Calculated properties

Within r²SCAN, N-decorated O vacancy near the interface of amorphous HfO2 on amorphous In3GaZn2O8 (6.4 Å into the a-In3GaZn2O8 from interface 1) (remark: one site in one model; a metastable level in HSE06; the glass itself may hold the carrier; the same calculation in HSE06 missed its lab check) is found to have a (0/-1) charge transition level above the a-In3GaZn2O8 VBM of 0.92 eV.